Calculated properties

Crystal  Space group  Method  E_MCA/V (easy axis positive) [MJ/m³]  Orbital moment of the most magnetic element [μB]  ΔE_mix vs. Fm3̄m Tl₂MnBr₆ and Fm3̄m Tl₂MnCl₆ [meV per atom]  ν_VRH  Longitudinal sound velocity vl (polycrystalline) [km s⁻¹]  Transverse wave speed cT in a polycrystalline solid [km s⁻¹]
Tl₂MnBrCl₅  No. 107  PBEsol  -0.141  -0.002  1.158  0.305  2.484  1.315